LAK on r2SCAN geometries predicts that a Zn atom (bonded to 4 O; 2.42 Å from the defect) at interstitial H (charge -1; as H on metal; nearest metals Zn at 1.7 Å, Zn at 1.7 Å, Zn at 2.4 Å, Zn at 2.5 Å and Zn at 3.0 Å) in amorphous InGaZnO$_{4}$ quenched at 270 K/ps (remark: such values missed their lab check; a learned potential made the glass; usually not the lowest form at this charge) has a quadrupole coupling C_Q of ⁶⁷Zn of 30.9 MHz.